hexagonal LiInPCl [P6̄m2, hexagonal]; PET-MAD-S 1.6 (machine-learned potential); average volume per atom: 25.5 A^3/atom